Simulation summary

Task: estimate the r2SCAN meta-GGA result for a random mixed crystal of Hf2Ge0.25Ni0.75 (I4/mcm).
Answer: mean nearest neighbour distances (Hf–Ge) 2.79 Å, mean nearest neighbour distances (Hf–Ni) 2.74 Å, mean nearest neighbour distances (Ge–Ge) 2.85 Å, mean nearest neighbour distances (Ge–Ni) 2.64 Å and mean nearest neighbour distances (Ni–Ni) 2.57 Å

Task: estimate the r2SCAN meta-GGA result for a random mixed crystal of Gd0.25Y1.75Ti2O7 (Fd-3m).
Answer: mean nearest neighbour distances (Gd–O) 2.43 Å and mean nearest neighbour distances (Y–O) 2.41 Å

Q: What does r2SCAN+U give for a random mixed crystal of V0.35Ti0.65O2 (Pnma)?
A: The mean nearest neighbour distances (V–O) is 1.94 Å and the mean nearest neighbour distances (Ti–O) is 1.97 Å.

Task: estimate the r2SCAN meta-GGA result for a random mixed crystal of W0.733Mo0.267C (P-6m2).
Answer: mean nearest neighbour distances (W–C) 2.20 Å and mean nearest neighbour distances (Mo–C) 2.20 Å

Q: What does r2SCAN meta-GGA give for a random alloy of Zr0.25Hf0.75 (P63/mmc)?
A: The mean nearest neighbour distances (Zr–Zr) is 3.19 Å, the mean nearest neighbour distances (Zr–Hf) is 3.18 Å and the mean nearest neighbour distances (Hf–Hf) is 3.17 Å.

Task: estimate the r2SCAN+rVV10 result for a random mixed crystal of As1.75Ni0.25Se3 (P2_1/c).
Answer: mean nearest neighbour distances (As–Se) 2.44 Å and mean nearest neighbour distances (Ni–Se) 2.38 Å

Task: estimate the r2SCAN meta-GGA result for a random mixed crystal of Mg0.754Ca0.246S (Fm-3m).
Answer: mean nearest neighbour distances (Mg–S) 2.64 Å and mean nearest neighbour distances (Ca–S) 2.75 Å

Q: What does r2SCAN+U give for a random mixed crystal of Ni0.625Mg0.375TiO3 (R-3)?
A: The mean nearest neighbour distances (Ni–O) is 2.08 Å and the mean nearest neighbour distances (Mg–O) is 2.09 Å.

Task: estimate the r2SCAN meta-GGA result for a random mixed crystal of Sc0.25Y0.75Al3 (Pm-3m).
Answer: mean nearest neighbour distances (Sc–Al) 2.93 Å and mean nearest neighbour distances (Y–Al) 2.99 Å

Q: What does r2SCAN meta-GGA give for a random mixed crystal of Ca0.5Sr0.5SnO3 (Pnma)?
A: The mean nearest neighbour distances (Ca–O) is 2.57 Å and the mean nearest neighbour distances (Sr–O) is 2.64 Å.

Q: What does r2SCAN+U give for a random mixed crystal of V1.75Fe0.25O3 (C2/c)?
A: The mean nearest neighbour distances (V–O) is 2.03 Å and the mean nearest neighbour distances (Fe–O) is 2.05 Å.

Q: What does r2SCAN+U give for a random alloy of V0.5Ru0.5O2 (Pmma)?
A: The mean nearest neighbour distances (V–O) is 1.94 Å and the mean nearest neighbour distances (Ru–O) is 1.97 Å.

Task: estimate the r2SCAN+rVV10 result for a random mixed crystal of In0.5Ga0.5Se (P6_3/mmc).
Answer: mean nearest neighbour distances (In–In) 2.76 Å, mean nearest neighbour distances (In–Ga) 2.61 Å, mean nearest neighbour distances (In–Se) 2.64 Å, mean nearest neighbour distances (Ga–Ga) 2.47 Å and mean nearest neighbour distances (Ga–Se) 2.47 Å

Task: estimate the r2SCAN+U result for a random mixed crystal of CaCu3Mn3TiO12 (Im-3).
Answer: mean nearest neighbour distances (Mn–O) 1.91 Å and mean nearest neighbour distances (Ti–O) 1.95 Å

Q: What does r2SCAN+U give for a random mixed crystal of Co0.25Zn0.75TiO3 (R-3)?
A: The mean nearest neighbour distances (Co–O) is 2.12 Å and the mean nearest neighbour distances (Zn–O) is 2.13 Å.

Q: What does r2SCAN+rVV10 give for a random mixed crystal of Hf0.762W0.238Se2 (P-3m1)?
A: The mean nearest neighbour distances (Hf–Se) is 2.66 Å and the mean nearest neighbour distances (W–Se) is 2.61 Å.

Task: estimate the r2SCAN meta-GGA result for a random mixed crystal of IrAs0.75P2.25 (Im-3).
Answer: mean nearest neighbour distances (Ir–As) 2.43 Å, mean nearest neighbour distances (Ir–P) 2.36 Å, mean nearest neighbour distances (As–As) 2.44 Å, mean nearest neighbour distances (As–P) 2.38 Å and mean nearest neighbour distances (P–P) 2.32 Å

Task: estimate the r2SCAN meta-GGA result for a random alloy of In2SiGeO7 (C2/m).
Answer: mean nearest neighbour distances (Si–O) 1.63 Å and mean nearest neighbour distances (Ge–O) 1.74 Å

Task: estimate the r2SCAN meta-GGA result for a random mixed crystal of BaZr0.762Sn0.238O3 (Pm-3m).
Answer: mean nearest neighbour distances (Zr–O) 2.10 Å and mean nearest neighbour distances (Sn–O) 2.08 Å

Q: What does r2SCAN meta-GGA give for a random mixed crystal of Ba2Ir0.467Sn0.533O4 (I4/mmm)?
A: The mean nearest neighbour distances (Ir–O) is 2.03 Å and the mean nearest neighbour distances (Sn–O) is 2.07 Å.

Q: What does r2SCAN meta-GGA give for a random mixed crystal of Ni0.746Co0.254 (Fm-3m)?
A: The mean nearest neighbour distances (Ni–Ni) is 2.46 Å, the mean nearest neighbour distances (Ni–Co) is 2.47 Å and the mean nearest neighbour distances (Co–Co) is 2.44 Å.

Q: What does r2SCAN meta-GGA give for a random mixed crystal of Mg0.877Zn0.123O (Fm-3m)?
A: The mean nearest neighbour distances (Mg–O) is 2.10 Å and the mean nearest neighbour distances (Zn–O) is 2.13 Å.

Task: estimate the r2SCAN meta-GGA result for a random alloy of MgSi0.125Ge0.875P2 (I-42d).
Answer: mean nearest neighbour distances (Si–P) 2.26 Å and mean nearest neighbour distances (Ge–P) 2.33 Å

Task: estimate the r2SCAN meta-GGA result for a random mixed crystal of Nb3Sn0.25Rh0.75 (Pm-3n).
Answer: mean nearest neighbour distances (Nb–Sn) 2.94 Å and mean nearest neighbour distances (Nb–Rh) 2.89 Å